## CsCuCdSeS in C2/m
vdW-DF2 results
remark: doubtful: the cell and its end members may not have kept one structure
excess enthalpy over a mechanical mixture of Cmme CsCuCdSe2 and Cmme CsCuCdS2: 2.892 meV/atom

## Cd2Cu2Cs2Se3S in Cm, No. 8
PET-OMAD-S (machine-learned potential) results
remark: doubtful: the cell and its end members may not have kept one structure
excess enthalpy over a mechanical mixture of Cmme CsCuCdSe2 and Cmme CsCuCdS2: 1.498 meV/atom